DFT results

compound & system & functional & remark & result \\
\hline
freestanding (011)-oriented nonpolar Pbcn ZrO$_{2}$ thin film with a thickness of 8 cation layers & 5.0 x 5.6 x 5.2 Å reference cell for hkl, uncovered surfaces & r²SCAN+rVV10 & not checked against measurements; the Pbcn crystal isn't quite a minimum; the film left that phase as it relaxed, and what it became depends on the search & average bond length in cation layer 1 from the surface (averaged over both surfaces) 2.041 Å; average bond length in cation layer 2 from the surface (averaged over both surfaces) 2.081 Å; average bond length in cation layer 3 from the surface (averaged over both surfaces) 2.127 Å; average bond length in cation layer 4 from the surface (averaged over both surfaces) 2.109 Å \\
freestanding (010)-oriented Hf$_{0.5}$Zr$_{0.5}$O$_{2}$ thin film 2 cation layers thick, cut from the ferroelectric orthorhombic Pca2_1 phase & polarization along the c axis, alternating Hf/Zr layers, coverage of 2 H$_{2}$O per 27 Å² on each surface & r²SCAN+rVV10 & not checked against measurements & average bond length in cation layer 1 from the surface (averaged over both surfaces) 2.130 Å \\
t-HfO$_{2}$ (101) slab in vacuum (P42/nmc, 8 cation layers) & 3.6 x 3.6 x 5.2 Å reference cell for hkl, uncovered surfaces & r²SCAN+rVV10 & not checked against measurements & average bond length in cation layer 1 from the surface (averaged over both surfaces) 2.154 Å; average bond length in cation layer 2 from the surface (averaged over both surfaces) 2.149 Å; average bond length in cation layer 3 from the surface (averaged over both surfaces) 2.147 Å; average bond length in cation layer 4 from the surface (averaged over both surfaces) 2.144 Å \\